DFT results

transition-state theory on rev-vdW-DF2//r2SCAN+rVV10 gives MoCl5 adsorbed on a full inhibitor layer of aniline (bound by aniline → C6H6N* + H*; 1.4 per nm²) on a-SiO₂ in the dried state (surface concentration of free OH: 1.4/nm²) with Si sites that are strained and exposed (1.45 nm² cell) (remark: not checked against measurements; one patch of a glass that a learned potential made; the slab has a lower form; with estimated vibrations) a Arrhenius activation energy of molecular desorption (400 °C) of 0.89 eV, a log10 of the rate constant of molecular desorption in s⁻¹ (250 °C) of 9.3, a log10 of the rate constant of molecular desorption in s⁻¹ (400 °C) of 11.2 and a log10 of the rate constant of molecular desorption in s⁻¹ (550 °C) of 12.4. transition-state theory on ωB97M-V//r2SCAN+rVV10 gives methoxo(methyl)bis(methylcyclopentadienyl)hafnium adsorbed on a full inhibitor layer of butanal (bound by butanal → C4H8O*; 0.9 per nm²) on a-Si₃N₄ with an areal density of 4.3 per nm² for NH₂ and 4.3 per nm² for NH (1.16 nm² cell) (remark: not checked against measurements; one patch of a glass that a learned potential made; the slab has a lower form; with estimated vibrations) a Arrhenius activation energy of molecular desorption (250 °C) of 1.14 eV, a log10 of the rate constant of molecular desorption in s⁻¹ (150 °C) of 5.2, a log10 of the rate constant of molecular desorption in s⁻¹ (250 °C) of 7.8 and a log10 of the rate constant of molecular desorption in s⁻¹ (350 °C) of 9.6. transition-state theory on optB88-vdW//r2SCAN+rVV10 predicts that tricarbonyl(trimethylenemethane)ruthenium adsorbed on a full inhibitor layer of pyridine (bound by pyridine → pyridine*; 2.5 per nm²) on Ru(0001) (clean surface) (1.57 nm² cell) (remark: not checked against measurements; with estimated vibrations) has a Arrhenius activation energy of molecular desorption (250 °C) of 0.62 eV, a log10 of the rate constant of molecular desorption in s⁻¹ (150 °C) of 10.1, a log10 of the rate constant of molecular desorption in s⁻¹ (250 °C) of 11.6 and a log10 of the rate constant of molecular desorption in s⁻¹ (350 °C) of 12.5. transition-state theory on optB88-vdW//r2SCAN+rVV10 gives MoCl5 adsorbed on a full inhibitor layer of 1,2,4-triazole (bound by triazole + OH* → C2H2N3* + H2O; 2.7 per nm²), less one molecule per cell, on amorphous Al₂O₃ with 7.2 OH/nm² (1.11 nm² cell) (remark: not checked against measurements; one patch of a glass that a learned potential made; the slab has a lower form; with estimated vibrations) a Arrhenius activation energy of molecular desorption (400 °C) of 1.81 eV, a log10 of the rate constant of molecular desorption in s⁻¹ (250 °C) of 0.6, a log10 of the rate constant of molecular desorption in s⁻¹ (400 °C) of 4.5 and a log10 of the rate constant of molecular desorption in s⁻¹ (550 °C) of 7.0. transition-state theory on optB88-vdW//r2SCAN+rVV10 gives (cyclopentadienyl)trimethoxohafnium adsorbed on a full inhibitor layer of aniline (bound by aniline → C6H6N* + ½ H2; 2.0 per nm²), less one molecule per cell, on W(110) (clean surface) (1.48 nm² cell) (remark: not checked against measurements; with estimated vibrations) a Arrhenius activation energy of molecular desorption (250 °C) of 2.83 eV, a log10 of the rate constant of molecular desorption in s⁻¹ (150 °C) of -9.4, a log10 of the rate constant of molecular desorption in s⁻¹ (250 °C) of -2.9 and a log10 of the rate constant of molecular desorption in s⁻¹ (350 °C) of 1.5.